Task: estimate the DFT-HSE06 result for In substituting for V (6-fold site) in V3B2 (space group P4/mbm) (1 in 18).
Answer: substitutional energy 5.42 eV

Task: estimate the r²SCAN+rVV10 result for Hf2NiAl3 (space group P63/mmc).
Answer: average DOS within approximately ±0.4 eV of the Fermi level 0.767 states/eV per atom